Relaxed structures from a DFT study of the etch step (*Ge)(*GeF)(*Si)SiF → (*Ge)(*Si)SiF2 + *Ge (F moving from its neighbour; once the site has reacted with 1 F2) on bare Si0.5Ge0.5(100), with buckled dimers (p(2×2))

They can include metastable forms, forms that only their symmetry keeps from distorting, and reference structures, such as a clean host or a free molecule. Many lattices were held, and may come from another functional. Learned potentials proposed many of the starting structures, and made any amorphous part.

A slab (2 F, 28 Ge, 16 H and 28 Si atoms), relaxed in r2SCAN+rVV10 with the first 32 atoms held:
74
Lattice="11.0667 0 0 0 11.0667 0 0 0 22.5" pbc="T T F"
H 3.598 0.842 6.015
H 9.121 0.841 6.005
H 4.704 1.916 6.021
H 10.257 1.954 6.036
H 0.807 3.582 6.037
H 6.372 3.599 6.016
H 1.93 4.685 6.029
H 7.483 4.721 6.046
H 9.133 6.326 6.044
H 3.584 6.371 6
H 4.724 7.489 6.036
H 10.237 7.505 6.044
H 0.831 9.102 6.049
H 6.342 9.119 6.042
H 1.928 10.234 6.016
H 7.467 10.225 6.018
Ge 2.767 0 6.959
Ge 8.3 0 6.959
Si 0 2.767 6.959
Ge 5.533 2.767 6.959
Ge 2.767 5.533 6.959
Si 8.3 5.533 6.959
Si 0 8.3 6.959
Si 5.533 8.3 6.959
Si 1.383 1.383 8.343
Ge 6.917 1.383 8.343
Si 4.15 4.15 8.343
Ge 9.683 4.15 8.343
Si 1.383 6.917 8.343
Si 6.917 6.917 8.343
Ge 4.15 9.683 8.343
Ge 9.683 9.683 8.343
Si 5.533 0.006 9.717
Si 2.728 2.823 9.676
Si 0.031 5.53 9.708
Ge 5.536 5.529 9.728
Ge 2.775 8.255 9.748
Si 8.24 8.302 9.685
Ge 0.013 0.03 9.765
Ge 8.345 2.727 9.792
Ge 4.122 1.417 11.032
Ge 9.628 6.904 11.023
Si 1.367 4.157 11.108
Si 6.955 4.161 11.064
Si 1.43 9.687 11.06
Ge 6.867 9.665 11.135
Si 9.732 1.381 11.229
Ge 4.173 6.902 11.254
Si 8.209 5.557 12.431
Ge 11.061 8.329 12.399
Si 2.768 11.056 12.396
Si 0.082 2.758 12.524
Ge 5.539 2.858 12.457
Ge 2.714 5.47 12.638
Ge 8.346 10.999 12.582
Si 5.538 8.331 12.653
Si 1.497 1.375 13.848
Ge 9.688 4.144 13.875
Si 6.994 6.932 13.919
Si 4.001 9.674 13.9
Ge 6.935 1.336 14.003
Ge 1.406 7.052 14.024
Si 9.642 9.532 13.969
Ge 4.121 4.038 14.068
Si 4.744 0.667 14.62
Si 10.322 6.309 14.648
Si 0.614 10.425 14.583
Ge 7.503 3.555 14.829
Si 5.44 5.702 15.217
Ge 3.117 2.241 15.534
F 4.315 6.827 15.546
Ge 8.658 7.873 15.505
Ge 2.288 8.884 15.513
F 5.893 5.355 16.717

A slab (2 F, 28 Ge, 16 H and 28 Si atoms), relaxed in r2SCAN+rVV10 with the first 32 atoms held:
74
Lattice="11.0667 0 0 0 11.0667 0 0 0 22.5" pbc="T T F"
H 3.598 0.842 6.015
H 9.121 0.841 6.006
H 4.704 1.916 6.021
H 10.257 1.954 6.036
H 0.807 3.582 6.037
H 6.372 3.599 6.017
H 1.93 4.685 6.029
H 7.483 4.721 6.046
H 9.133 6.326 6.044
H 3.584 6.371 6
H 4.724 7.488 6.036
H 10.237 7.505 6.044
H 0.831 9.102 6.049
H 6.342 9.119 6.042
H 1.928 10.234 6.017
H 7.467 10.225 6.018
Ge 2.767 0 6.959
Ge 8.3 0 6.959
Si 0 2.767 6.959
Ge 5.533 2.767 6.959
Ge 2.767 5.533 6.959
Si 8.3 5.533 6.959
Si 0 8.3 6.959
Si 5.533 8.3 6.959
Si 1.383 1.383 8.343
Ge 6.917 1.383 8.343
Si 4.15 4.15 8.343
Ge 9.683 4.15 8.343
Si 1.383 6.917 8.343
Si 6.917 6.917 8.343
Ge 4.15 9.683 8.343
Ge 9.683 9.683 8.343
Si 2.724 2.817 9.678
Si 0.037 5.527 9.708
Ge 5.534 5.53 9.721
Ge 2.77 8.259 9.745
Si 8.249 8.305 9.693
Si 5.537 11.065 9.717
Ge 0.009 0.031 9.772
Ge 8.348 2.722 9.791
Ge 4.12 1.407 11.018
Si 6.943 4.152 11.047
Ge 9.629 6.89 11.02
Si 1.357 4.145 11.12
Si 1.423 9.681 11.064
Si 9.732 1.386 11.246
Ge 4.175 6.907 11.241
Ge 6.888 9.681 11.156
Ge 5.54 2.827 12.418
Si 8.216 5.53 12.4
Ge 11.053 8.32 12.405
Si 2.77 11.052 12.386
Si 0.058 2.769 12.564
Ge 2.715 5.481 12.622
Si 5.541 8.329 12.641
Ge 8.338 11.04 12.636
Si 1.503 1.358 13.857
Ge 9.612 4.186 13.868
Si 7.028 6.937 13.869
Si 4.037 9.707 13.883
Ge 6.939 1.494 13.991
Ge 4.108 4.006 14.003
Ge 1.433 7.061 14.026
Si 9.661 9.538 13.993
Si 0.658 10.39 14.62
Si 4.81 0.678 14.664
Si 10.367 6.306 14.685
Si 5.681 5.448 15.098
Ge 3.135 2.233 15.527
Ge 8.669 7.861 15.497
Ge 2.373 8.857 15.525
Ge 8.367 2.812 15.599
F 6.738 4.437 15.889
F 4.994 6.208 16.326
